Calculations on the (11-20) ilmenite-type zinc metasilicate surface (R-3) (4.8 Å film) with HSE yield a surface formation energy of 1.1 J/m². With HSE, we obtain for the (110) Mg3PtAu2 surface (P4/mmm) (11.2 Å film) (remark: doubtful: it includes the strain energy of another functional's geometry) a surface formation energy of 1.0 J/m². With TM, we obtain for the (010) surface of Hf2TiMoN2 (Amm2) (7.5 Å film) (remark: doubtful: it includes the strain energy of another functional's geometry) a surface formation energy of 2.9 J/m². Calculations on the (11-20) ZrNbCAs surface (P-3m1) (8.4 Å film) with HSE12s (remark: doubtful: it includes the strain energy of another functional's geometry) yield a surface formation energy of 2.4 J/m². With r²SCAN, we obtain for the (10-10) surface of Y6RuGa2 (P-62m) (6.7 Å film) a surface formation energy of 1.1 J/m². Calculations on the (100) PtSn2 surface (P21/c) (12.1 Å film) with r2SCAN-L (remark: doubtful: it includes the strain energy of another functional's geometry) yield a surface formation energy of 0.8 J/m². Calculations on the (11-20) surface of Sr2LaTe3 (P-3m1) (9.2 Å film) with r2SCAN+SOC (remark: doubtful: it includes the strain energy of another functional's geometry) yield a surface formation energy of 0.7 J/m². Calculations on the (100) GaAlAsSb surface (Pmm2) (10.5 Å film) with HSE yield a surface formation energy of 0.6 J/m².